Computed values

crystal; symmetry; theory; result
Rb2CuICl3; Aea2; r2SCAN+U+rVV10; average on-site plus induced spin moment μ_s per Cu 1 μ_B
potassium strontium osmium oxide K2SrOsO5; Immm; r2SCAN; average on-site plus induced spin moment μ_s per Os 1.52 μ_B